Calculated properties

Formula  Space group  System  Theory  Remark  ω_max(Γ) [cm^-1]
orthorhombic InPt2Zn  Pmm2  biaxial ε∥ = +1%, (010) plane  HSE12  without LO-TO splitting  192
pirquitasite (SnZnAg2S4)  I-4  -  HSE06 hybrid DFT  without LO-TO splitting  346
tetragonal NiRh2YB  P4/mmm  -1% [100] uniaxial strain  DFT (PBEsol)  without LO-TO splitting  573
trigonal NiV2  P-3m1  -  DFT (PBEsol)  without LO-TO splitting  287
rhombohedral TaK7O6  R3  -  MACE-MPA-0+D3(BJ) (machine-learned potential)  without LO-TO splitting  617
2H-CuScO2  P6_3/mmc  -2% [1-100] uniaxial strain  r2SCAN meta-GGA  without LO-TO splitting  747
rhombohedral GaAl3PAs3  R3m  -  DFT (PBEsol)  without LO-TO splitting  432
HfSSe  P3m1  -  r²SCAN+D3(BJ)  without LO-TO splitting  322